DFT results

According to the RPA on formation and cohesion (on r2SCAN's orbitals), LiSc2O3 [Cmmm] has a formation energy by the RPA of -3.19 eV per atom and a cohesive energy by the RPA of 5.97 eV per atom. At the DFT (r2SCAN) level, a (211)-oriented ScNi4P2 surface [P42/mnm] (no spin) shows a surface energy of 1.75 J/m2. According to r2SCAN+rVV10, Mg2SbI [Cmcm] has a calculated band gap of 1.20 eV. At the r2SCAN+U+rVV10 level, MnFe6In4AlO18 [P1] shows a net moment per magnetic atom with spins free to turn of 0.00 μB.